Calculated properties

- trigonal CaMg₅Bi₄ (space group P3̄m1): r²SCAN+rVV10 average QTAIM charge of Ca 1.42 e, average QTAIM charge of Mg 1.53 e, average QTAIM charge of Bi -2.27 e
- Mg6Ag10In (space group P-31m): r²SCAN real part of the dielectric constant at a wavelength of 633 nm -14, optical dielectric constant (imaginary part, 633 nm) 12
- C18H30Cl2O2P2PtS2 (space group P-1): r²SCAN + SOC spin-splitting energy ΔE (VB) 0.00 meV, valence-band linear Rashba/Dresselhaus spin-splitting coefficient 0.00 eV Å, conduction-band spin splitting Δc 0.00 meV, conduction band spin splitting parameter αc 0.00 eV Å
- orthorhombic RuCuAl₂ (space group Cmme): r²SCAN electric field gradient Vzz at Ru -9.42 ×10²¹ V/m², ηQ(Ru) 0.03, magnitude of the Ru quadrupole coupling constant 105 MHz, Ru NQR frequency ν_NQR (highest line) 31.4 MHz, electric field gradient Vzz at Cu 1.96 ×10²¹ V/m², ηQ(Cu) 0.37
- TiTaNi3 (space group C2/m): r²SCAN formation energy from the elements -0.32 eV atom⁻¹
- tetragonal YNiRu₂C (space group P4/mmm): r²SCAN interband ε2 at 3 eV 19, interband ε2 at 5 eV 11
- cubic Fr₂YAgI₆ (space group Fm3̄m): r²SCAN+rVV10 VB1–VB2 splitting 0.00 eV
- hexagonal K₂Se₂ (space group P6̄2m): r²SCAN+rVV10 elastic constant C11 33.3 GPa, elastic constant C12 17.1 GPa, elastic constant C13 11.4 GPa, elastic constant C33 28.1 GPa, elastic constant C44 11.6 GPa
- orthorhombic MgZn₅Ga₂ (space group Immm): r²SCAN real part of the dielectric constant at a wavelength of 633 nm -15, optical dielectric constant (imaginary part, 633 nm) 30
- tetragonal Ca₂Pd₂Pt₂As₃ (space group I4̄m2): r²SCAN interband ε2 at 0.5 eV 25, interband ε2 at 0.75 eV 20, interband ε2 at 1 eV 24, interband ε2 at 1.25 eV 22, interband ε2 at 1.5 eV 20, interband ε2 at 2 eV 15
- SrMgPdGe2 (space group I-4m2): r²SCAN (remark: metallic, and in good metals electrons carry most of the heat) κe (Wiedemann–Franz, 300 K) 43 W/m-K, ratio of bulk modulus to shear modulus 1.62, compressional wave velocity 4.76 km s⁻¹, transverse elastic wave velocity vt 2.77 km s⁻¹, average sound velocity 3.08 km s⁻¹, Debye temperature 333 K, minimum lattice thermal conductivity 0.76 W/m-K
- trigonal Mn₂I₃Br (space group P3m1): r²SCAN+U+rVV10 Nv at room temperature 1e+20 per cm³, E(VB) − E(VB−1) in the spin channel of the valence-band maximum 0.00 eV, energy distance to the opposite-spin VBM 0.27 eV
- hexagonal Zr₄AlSnC₂ (space group P6̄m2), 119Sn Mössbauer spectrum: r²SCAN Sn isomer shift relative to CaSnO₃ or SnO₂ 2.09 mm/s, quadrupole splitting (QS) at the Sn site 2.66 mm/s, electric field gradient Vzz at Sn -32.1 ×10²¹ V/m², ηQ(Sn) 0.00
- monoclinic SrAu₂Bi₃ (space group C2/m): r²SCAN+rVV10 formation energy from the elements -0.35 eV atom⁻¹
- tetragonal Sr₂Pd₃AlSi₄ (space group P4̄m2): r²SCAN absorption cross section per unit volume of a small sphere in water from 400 to 700 nm 26 μm²/μm³, absorption cross section per unit volume of a small sphere in water from 700 to 1350 nm 5.8 μm²/μm³
- hexagonal V₂Co₃Si (space group P6₃/mmc): r²SCAN N(EF) 0.86 per eV per atom
- monoclinic C₁₀H₁₂O₃ (space group P2₁): r²SCAN+rVV10 modulus of elasticity in shear 6.1 GPa, Young's modulus E 16.4 GPa, Poisson's ratio 0.33, mass per unit volume 1.43 g/cm3, B 13.6 GPa, AU 2.7
- YBC (space group C2/m): r²SCAN (ρλ)_max (worst transport axis) 26.1 ×10⁻¹⁶ Ω m²
- monoclinic Na₂CuBr₄ (space group C2/m): r²SCAN+rVV10 electron band mass 10.00 m0
- Ba2Ti5O9 (space group Pmm2): r²SCAN+U largest on-site spin moment (sphere-integrated) 0.68 Bohr magnetons, energy of the most stable non-altermagnetic spin configuration with respect to the most stable altermagnetic one -56 meV per magnetic atom
- monoclinic Ag₂In₄Ga (space group C2/m): r²SCAN formation energy from the elements -0.02 eV atom⁻¹
- trigonal Sr₂Au₆In (space group P3̄m1): r²SCAN calculated Eg 0.00 eV
- tetragonal Pd₆ZnSb (space group P4/mmm): r²SCAN total DOS at the Fermi energy calculated with SOC 0.65 per eV per atom
- tetragonal Pd₂AuZn₅ (space group I4/mmm): r²SCAN absorption cross section per unit volume of a small sphere in water from 400 to 700 nm 25 μm²/μm³, absorption cross section per unit volume of a small sphere in water from 700 to 1350 nm 1.5 μm²/μm³